amorphous Ga-Zn oxide (Ga:Zn = 1:5), O atom (neighbours Zn at 1.96 Å (which has 3 O), Zn at 2.01 Å (3 O), Zn at 2.03 Å (4 O), Zn at 2.20 Å (4 O); 2.89 Å from the defect) at an O vacancy (charge +1; the missing O was bonded to 4 Zn; nearest metals Zn at 1.6 Å, Zn at 2.1 Å, Zn at 2.7 Å, Zn at 2.7 Å and Ga at 3.2 Å)
functional: HSE06 on r²SCAN geometries
remark: not checked against measurements; a learned potential made the glass; this form is never the stable one in HSE06
¹⁷O a_iso: -71.8 MHz
oxygen-17 principal hyperfine parameter A of smallest magnitude: -61.0 MHz
intermediate-magnitude ¹⁷O A-tensor principal component: -61.8 MHz
largest-magnitude ¹⁷O A-tensor principal component: -92.5 MHz

a-InGaZnO (In:Ga:Zn = 5:1:3), O atom (neighbours Zn at 1.89 Å (which has 4 O), In at 2.05 Å (5 O), In at 2.13 Å (5 O); 2.7 Å from the defect) at an O vacancy (charge +1; the missing O was bonded to 3 In and 1 Zn; nearest metals Zn at 1.8 Å, In at 2.2 Å, In at 2.3 Å, In at 2.5 Å and In at 3.6 Å)
functional: HSE06 on r²SCAN geometries
remark: not checked against measurements; a learned potential made the glass; it may ionize in a larger cell; this form is never the stable one in HSE06
¹⁷O a_iso: -37.1 MHz
oxygen-17 principal hyperfine parameter A of smallest magnitude: -31.8 MHz
intermediate-magnitude ¹⁷O A-tensor principal component: -32.4 MHz
largest-magnitude ¹⁷O A-tensor principal component: -47.2 MHz